DFT results

compound; symmetry; case; method; remark; result
ordered Ge₀.₇₅Si₀.₂₅O₂; No. 148; in the unit cell of Sn₃SiO₈; r2SCAN meta-GGA; -; calculated bandgap energy 0.18 eV
Pd₃AuW₂; No. 25; -; r²SCAN+D3(BJ)+SOC; -; density of electronic states g(E) within roughly 0.2 eV on either side of the Fermi level 0.501 states/eV per atom
Zr2MoCu; Fm-3m; -; PBEsol+SOC; -; "density of electronic states g(E) within roughly 0.2 eV on either side of the Fermi level 0.744 states/eV per atom; mean magnitude of the group velocity on the Fermi surface 4.044 10⁵ m/s"
HfTa5Sn2; P-4m2; -; PET-OMat-S (machine-learned potential); -; bulk modulus K 159 GPa
Co₅MnAs; No. 123; -; r2SCAN meta-GGA; doubtful: it relaxed to a cell whose proportions differ from the given one's by over 8%; E_f 0.11 eV per atom
Rh₂Zn₂InScO₈; No. 12; -; HSEsol; -; bulk modulus K 190 GPa
Zn₄Cd₃Se₇; No. 146; -; DFT (PBEsol); -; calculated bandgap energy 0.84 eV
Ge3N2O3; Cmcm; -; r2SCAN meta-GGA; -; bulk modulus K 185 GPa
ordered ReSTe₀.₇₅Se₀.₂₅; No. 160; +0.5% (0001) biaxial strain; r2SCAN meta-GGA; -; "total energy per atom referenced to zero strain 0.586 meV per atom; average in-plane stress (σxx + σyy)/2 (tensile > 0) 0.885 GPa"
Pd₂CaSiAs; No. 42; -; DFT (PBEsol); -; atomic volume 17.6 Å^3/atom
Sn₅GeSi₃C₃; No. 8; (010) biaxial strain, ε∥ = +2%, ε⊥ = 0; r²SCAN+SOC; -; calculated bandgap energy 0.00 eV
NbScO₄; No. 36; +0.8% (001) biaxial strain; AM05; -; atomic volume 12.9 Å^3/atom
FeLaC; No. 129; -; WC; -; atomic volume 16.7 Å^3/atom
ZrAgCu; I4mm; -; SevenNet-l3i5 (machine-learned potential); -; E_f -0.07 eV per atom
ordered Ga₀.₂₅Al₀.₇₅As₀.₂₅Sb₀.₇₅; No. 156; +2.4% strain along [0001], no Poisson relaxation; PBEsol+D3(BJ); -; "total energy per atom referenced to zero strain 5.866 meV per atom; σ_uniaxial (tensile > 0) 2.872 GPa"
SrBa₂SeO₆; No. 225; -; DFT (PBEsol); -; "lowest q = 0 optical phonon frequency ν_opt (minus sign if imaginary) 29.04 cm-1; average high-frequency dielectric constant 4.183; long-wavelength refractive index n∞ averaged over polarisation directions 2.045; birefringence n∥ − n⊥ relative to the optic axis 0.000"